With r2SCAN, we obtain for the (11-21) surface of UCoSn (space group P-62m) (remark: on the CoSn side of (11−21), O next to U, H to Co and U) a kinetic barrier to dissociation of surface-bound H2O with the r2SCAN meta-GGA of 0.30 eV, an E_ads(dissociated H2O, adjacent fragments, r2SCAN) of -1.95 eV and an E_TS(H2O dissociation, r²SCAN) of -0.472 eV.
With r2SCAN, we obtain for tetragonal Ni2AuAl(111) (space group P4/mmm) (remark: on (111), O next to Al, H to Al and Ni) a kinetic barrier to dissociation of surface-bound H2O with the r2SCAN meta-GGA of 0.48 eV and an E_TS(H2O dissociation, r²SCAN) of -0.023 eV.
With r2SCAN, we obtain for the (101) surface of Zr2Ti2C3 (space group C2/m) (remark: on (101), nearest to Ti) a kinetic barrier to dissociation of surface-bound H2O with the r2SCAN meta-GGA of 0.06 eV and an E_TS(H2O dissociation, r²SCAN) of -0.84 eV.
Calculations on the (10-10) surface of Ti2SiC (space group P63/mmc) with r2SCAN (remark: on (10−10), O next to Ti, H to C and Ti) yield a kinetic barrier to dissociation of surface-bound H2O with the r2SCAN meta-GGA of 0.45 eV and an E_TS(H2O dissociation, r²SCAN) of -0.508 eV.